First-principles data

According to DFT (LDA), TiSnS4 in Imma (ε_[001] = -1%, uniaxial) has an energy relative to the unstrained cell of 0.307 meV/atom and a uniaxial stress, positive in tension of -0.485 GPa. At the MACE-MPA-0+D3(BJ) (machine-learned potential) level, ordered Sn0.25Ge0.5Si0.25O2 in Cmm2 ((001) biaxial strain, ε = -2%) shows an energy relative to the unstrained cell of 10.04 meV/atom and a mean in-plane stress, positive in tension of -8.563 GPa. According to PBE+D3(BJ), MoSeS in P-3m1 (+3.6% biaxial strain in the (0001) plane) has an energy relative to the unstrained cell of 34.00 meV/atom and a mean in-plane stress, positive in tension of 7.894 GPa. At the DFT-PBEsol level, elpasolite cesium lithium lanthanum chloride (+0.75% shear deformation between [001] and [110]) shows an energy relative to the unstrained cell of 0.053 meV/atom and a shear stress of 0.078 GPa. At the DFT-PBEsol level, PbSn4S5 in I4/mmm ((001) biaxial strain, ε = +0.8%) shows an energy relative to the unstrained cell of 1.455 meV/atom and a mean in-plane stress, positive in tension of 1.251 GPa. According to PET-OMAD-S (machine-learned potential), ordered Cd0.2Zn0.8Se in I-4m2 ((100) biaxial strain, ε = -2%) has an energy relative to the unstrained cell of 6.385 meV/atom and a mean in-plane stress, positive in tension of -2.188 GPa. At the Tersoff (force field) level, ordered Si0.5Ge0.5 in P6_3mc ((11-20) biaxial strain, ε = -1.5%) shows an energy relative to the unstrained cell of 5.629 meV/atom and a mean in-plane stress, positive in tension of -2.886 GPa. According to SevenNet-0 (machine-learned potential), H2HgSnO4 in Pmc2_1 ((001) biaxial strain, ε = +2%) has an energy relative to the unstrained cell of 4.024 meV/atom and a mean in-plane stress, positive in tension of 2.752 GPa. According to DFT-PBEsol, BaCaTi2O6 in P4/mmm (+4.5% biaxial strain in the (001) plane, other dimensions held) has an energy relative to the unstrained cell of 57.00 meV/atom and a mean in-plane stress, positive in tension of 15.39 GPa. According to MACE-MPA-0 (machine-learned potential), ordered Zr1.5Ti1.5InC in P-4m2 (+2.25% (001) biaxial strain, out-of-plane dimension fixed) has an energy relative to the unstrained cell of 16.42 meV/atom and a mean in-plane stress, positive in tension of 6.375 GPa. According to MACE-MPA-0 (machine-learned potential), InGaNAs in P3m1 ((11-20) biaxial strain, ε = -0.5%) has an energy relative to the unstrained cell of 0.370 meV/atom and a mean in-plane stress, positive in tension of -0.603 GPa. According to DFT (LDA), cristobalite-like GeSe2 in I-42d (-1.6% uniaxial strain along [100]) (remark: doubtful: it includes the strain energy of another functional's geometry) has an energy relative to the unstrained cell of -2.134 meV/atom. According to DFT-PBEsol, SiWO5 in Pm ((001) biaxial strain, ε = +1.5%) has an energy relative to the unstrained cell of 1.052 meV/atom and a mean in-plane stress, positive in tension of 1.160 GPa. According to SevenNet-l3i5 (machine-learned potential), Ge2SiN4 in P2_1/m (ε_[100] = +1%, uniaxial) has an energy relative to the unstrained cell of 0.757 meV/atom and a uniaxial stress, positive in tension of 2.047 GPa. At the SevenNet-0 (machine-learned potential) level, a free-standing 2D crystal of MnBi2Te4 (both in-plane lattice constants changed by +3%) shows an energy relative to the unstrained cell of 8.951 meV/atom and a mean in-plane stress, positive in tension of 1.917 N/m. According to MACE-MPA-0 (machine-learned potential), Sn2GeTe3 in P-3m1 ((0001) biaxial strain, ε = +2%) has an energy relative to the unstrained cell of 3.936 meV/atom and a mean in-plane stress, positive in tension of 1.011 GPa.